DFT results

K2Co(SeO4)2·6H2O (P21/c) was studied in r²SCAN+U, where its nearest neighbours (H–O) equals 0.98 Å, its nearest neighbours (Se–O) equals 1.64 Å, its nearest neighbours (Co–O) equals 2.03 Å and its nearest neighbours (K–O) equals 2.74 Å.
In8Mg2Zn (No. 123) was studied in r²SCAN, where its nearest neighbours (Zn–In) equals 2.88 Å, its nearest neighbours (Mg–In) equals 3.20 Å and its nearest neighbours (In–In) equals 3.21 Å.